Calculated properties

HSEsol predicts that the (10-10) surface of HfMoSi (hafnium molybdenum silicide) (space group P-62m) (18.2 Å film) has a work function φ of 4.18 eV.
HSE06 predicts that Zr substituting for Y (next to 3 As and 3 Te) in Y3AsTe2 (space group P-3m1) (1 in 12) (remark: doubtful: it includes the strain energy of another functional's geometry) has an energy of substitution of 1.64 eV.
HSE06 gives Ag substituting for V in V (space group Im-3m) (1 in 54) a density of states within about 0.4 eV of the Fermi energy of 1.109 states/eV per atom.
Stillinger-Weber (force field) gives Cd5SSe4 (space group I-4m2) a bulk modulus B0 of 55 GPa.
HSE06 predicts that the Cs2Zn2STe2 (110) surface (space group C2/m) (4.1 Å film) has a mean distance to the closest neighbouring atom of 2.654 angstrom, a film thickness (nucleus to nucleus) of 3.148 angstrom and a minimum interatomic distance of 2.229 angstrom.
SOGGA11 gives a neutral missing O atom (site 5 of 5) in iron pyroborate (Fe2B2O5) (space group P-1) (36-atom cell) a density of states within about 0.4 eV of the Fermi energy of 0.273 states/eV per atom, a spin polarization near the Fermi level of -99.67 %, a M_tot per cell of 32 μB and a maximum spin magnetic moment on a single atom of 3.657 μB.
LDA predicts that a Se-on-Sb substitution in Ga4NP2Sb (space group Pmm2) (1 in 4) has a density of states within about 0.4 eV of the Fermi energy of 0.138 states/eV per atom.
rVV10 predicts that InSnSe3 (space group P-31m) has a bulk modulus B0 of 30 GPa.
r²SCAN gives the (110) surface of Ru2PtNiAl4 intermetallic (space group P4mm) (6.4 Å film) (remark: doubtful) a density of states within about 0.2 eV of the Fermi energy of 0.406 states/eV per atom.
HSEsol predicts that La2Au3AgSi4 (lanthanum gold silver silicide) (space group P-4m2) has a density of states within about 0.4 eV of the Fermi energy of 0.252 states/eV per atom.
r²SCAN+D3(BJ) predicts that the (10-10) surface of Ru5Rh intermetallic (space group R32) (5.4 Å film) (remark: doubtful: it includes the strain energy of another functional's geometry) has a specific surface energy of 3.92 J/m².
HSE06 gives the (10-10) surface of InBiO2 (space group P63/mmc) (8.7 Å film) a density of states within about 0.2 eV of the Fermi energy of 0.130 states/eV per atom.
r²SCAN+SOC gives TiPtNiZn intermetallic (space group I-4m2) a density of states within about 0.4 eV of the Fermi energy of 0.571 states/eV per atom.
r²SCAN+SOC predicts that the (100) surface of φ-AgIn2 (space group I4/mcm) (13.6 Å film) (remark: doubtful: it includes the strain energy of another functional's geometry) has a specific surface energy of 0.66 J/m².
LDA gives a Ta-on-Zr substitution in ZrPt2Se6 (zirconium platinum selenide) (space group P-3m1) (1 in 4) a density of states within about 0.4 eV of the Fermi energy of 0.236 states/eV per atom.
HSE12+SOC gives the (110) surface of Al2AsBi (space group I-42d) (6.4 Å film) a computed energy gap of 0.46 eV.
DD-r²SCANH predicts that Re substituting for Zr (4-fold site) in Zr3GeO8 (space group I-42m) (8.33% Re) (remark: doubtful) has a computed largest spacing between adjacent energy levels near the Fermi level of 2.464 eV.
PBEsol predicts that the (010) surface of SrN6 (strontium nitride) (space group Fddd) (5.7 Å film) has an ionization potential (IP) of 5.83 eV.
HSE06 gives neutral antisite Ge on the Mn sublattice in Mn2Ga2Ge (manganese gallium germanide) (space group P-3m1) (30-atom cell) a density of states within about 0.4 eV of the Fermi energy of 0.397 states/eV per atom, a spin polarization near the Fermi level of -21.44 %, a M_tot per cell of 34.2 μB and a maximum spin magnetic moment on a single atom of 3.651 μB.
r²SCAN predicts that a Sn-on-Sb substitution (4-fold site) in Ru9Zn7Sb8 (ruthenium zinc antimonide) (space group Fm-3m) (1 in 8) has an energy of substitution of 0.55 eV.
r²SCAN gives a N-on-C substitution (next to 6 Nb) in TaNb2MoC2 (tantalum niobium molybdenum carbide) (space group P3m1) (1 in 8) an a-axis lattice constant of 3.110 angstrom, a c of 9.711 angstrom, a mean dopant-site bond length (CN = 6) of 2.181 angstrom and a volume change per atom of -0.414 %.
HSE03 gives the (10-10) surface of MgLaCu2 intermetallic (space group P63/mmc) (7.9 Å film) (remark: doubtful: it includes the strain energy of another functional's geometry) a specific surface energy of 1.14 J/m².
r²SCAN gives Ti substituting for Y (site 1 of 2) in Y6GaTe5 (space group C2/m) (1 in 18) (remark: doubtful) a density of states within about 0.4 eV of the Fermi energy of 0.408 states/eV per atom, a M_tot per cell of 1.793 μB and a maximum spin magnetic moment on a single atom of 1.624 μB.
rev-vdW-DF2 predicts that a sheet of kermesite (Sb2OS2) (space group P-1) (2 layers) has an electron effective mass m* of 1.15 m₀.